r2SCAN gives Ni<sub>2</sub>RbS<sub>3</sub> (space group R-3m) a density of states effective mass for electrons of 1.3 m_0, an effective density of states at the conduction band edge at 300 K of 3.6e+19 per cm³, a spacing of the two lowest CBs of 0.53 eV, an effective hole mass of 9.8 m_0, a hole DOS mass m<sub>dh</sub> of 22 m_0 and a N<sub>v</sub> at 300 K of 2.6e+21 per cm³.

r²SCAN+rVV10 predicts that Ba<sub>6</sub>Te<sub>3</sub>SeBr<sub>2</sub> (space group C2/m) has a g(E<sub>F</sub>) of 0.35 per eV per atom.

r²SCAN+rVV10 gives C<sub>11</sub>H<sub>10</sub>Cl<sub>2</sub>N<sub>4</sub>OZn (space group Fdd2) a shear modulus G of 6.0 GPa, a Young's modulus E of 16.0 GPa, a Poisson's ratio (μ) of 0.33, a density of 1.68 g/cm^3, a B of 14.7 GPa and an A^U of 0.55.

r2SCAN gives InPdMgSc (space group F-43m) an average net Bader charge per Sc atom of 1.49 e, an average net Bader charge per Mg atom of 1.56 e, an average net Bader charge per Pd atom of -1.77 e and an average net Bader charge per In atom of -1.28 e.

r2SCAN predicts that Pd<sub>2</sub>NiTe<sub>4</sub> (space group C2/m) has a width of the hyperbolic region of 0.00 eV and a mean imaginary part of the interband dielectric function from 800 to 2500 nm of 59.

r2SCAN gives Mn2Co2NiRhGa2 (space group P-4m2) a magnitude of C<sub>Q</sub>(Ga) of 7.64 MHz and a highest Ga NQR frequency of 4.18 MHz.

r2SCAN predicts that Rb2K2F5 (space group Cmce) has a cell volume per atom of 19.3 A^3/atom.

r2SCAN predicts that K4Ge9O20 (space group I41/a) has a d<sub>NN</sub>(Ge–O) of 1.74 Å and a d<sub>NN</sub>(K–O) of 2.64 Å.